compound; symmetry; method; remark; highest optical phonon frequency at Γ [cm⁻¹]
NaO2Cl; C2/c; DFT (PBEsol); without LO-TO splitting; 836